First-principles data

Formula	Case	Functional	Remark	Quadrupole coupling C_Q of ¹¹⁵In [MHz]
a-InGaZnO₄ at a low density of 5.24 g/cm³	In atom (bonded to 6 O; 3.96 Å from the defect) at interstitial H (charge -1; as a hydroxyl; nearest metals Zn at 2.5 Å, Ga at 2.5 Å, In at 2.6 Å, In at 2.7 Å and Zn at 3.0 Å)	LAK on r2SCAN geometries	such values missed their lab check, which had only other elements; a learned potential made the glass; metals trap two of the electrons, and in HSE06 such forms are almost never as stable as charge +1; includes a lasting rearrangement of the glass	-234